Calculated properties

We ran rev-vdW-DF2 on CH3CH(CH3)CH3 adsorbed on Ru(0001) and found that its minimum adsorbate–surface H–Ru distance is 2.01 angstrom, its C–C bond length in the adsorbate is 1.52 angstrom and its C–H bond length in the adsorbate is 1.15 angstrom.